Simulation summary

Crystal; Symmetry; System; Theory; Remark; E_surf [J m⁻²]
tetragonal NiRhAl2(102) slab; P4/mmm; without spin polarization; DFT-r2SCAN; -; 1.83
orthorhombic MnCoB2(102) slab; Pmc21; -; DFT-r2SCAN; -; 1.97
SrFe5P3; Cmcm; (010) surface; DFT-r2SCAN; -; 1.19
Y2Be2SiO7; P-421m; (211) surface; DFT-r2SCAN; -; 1.67
tetragonal Sr4Tc5O15(120) slab; P4/m; -; DFT-r2SCAN; -; 1.21
AgAlI4; I-4; (100) surface; DFT-r2SCAN; -; 0.08
trigonal Nb2W6Mn(10-10) slab; P-3m1; -; DFT-r2SCAN; -; 3.25
Cu2NiCl6; C2/m; (40-1) surface; r²SCAN+U; -; 0.09
B2 TiCo(221) slab; Pm-3m; -; DFT-r2SCAN; -; 2.63
tetragonal SrLa5Ni2N6(001) slab; P4/mmm; -; DFT-r2SCAN; -; 0.70
monoclinic SnNbO3F(201) slab; Cc; -; DFT-r2SCAN; -; 0.54
orthorhombic Pt3Ga2As(031) slab; Pnma; -; DFT-r2SCAN; -; 1.06
BiNi2MoO4NF2; Cm; (20-1) surface; r²SCAN+rVV10; -; 0.87
tetragonal GdSc4Fe5(100) slab; P4/m; -; DFT-r2SCAN; -; 1.31
orthorhombic KNO(001) slab; Imm2; -; r²SCAN+rVV10; -; 0.15
orthorhombic SrNi5(100) slab; Pnma; -; DFT-r2SCAN; -; 1.21
monoclinic Nb8Mn12Be3Zn(310) slab; P2/m; without spin polarization; DFT-PBEsol; -; 3.12
cubic RuCuZn2(110) slab; Fm-3m; -; DFT-r2SCAN; -; 1.67
hexagonal Co2BeB(10-10) slab; P-6m2; -; DFT-r2SCAN; -; 2.26
tetragonal Ni3Pd4(105) slab; I4/mmm; -; DFT-r2SCAN; -; 1.65
trigonal Fr3(TeO3)I(0001) slab; P3; -; DFT-r2SCAN; -; 0.15
tetragonal Ti2W8Mn5(101) slab; P42/mnm; -; DFT-r2SCAN; -; 3.04
rhombohedral K4CdSbAs(10-11) slab; R3m; -; DFT-r2SCAN; -; 0.19
perovskite ErScO3(021) slab; -; -; DFT-r2SCAN; -; 1.64
monoclinic Bi2RuO6(110) slab; C2/c; -; DFT-r2SCAN; perhaps lowered by a distortion; 0.69
trigonal AlVO4(01-11) slab; P3121; -; DFT-r2SCAN; -; 0.98
tetragonal Ba10Mo10O29(110) slab; P4/m; -; DFT-r2SCAN; -; 1.31
orthorhombic NaCr2OF5(001) slab; Pmc21; -; r²SCAN+U; -; 0.99
monoclinic Y6Co3Ni(10-1) slab; Cm; -; DFT-r2SCAN; -; 0.92
monoclinic LiCa6Ni5N6(22-1) slab; P2/m; -; DFT-PBEsol; -; 1.25
tetragonal TaRe2C(110) slab; I4/mmm; -; DFT-r2SCAN; -; 2.49
rhombohedral ZrTi2Mn3(12-32) slab; R3m; -; DFT-r2SCAN; -; 1.95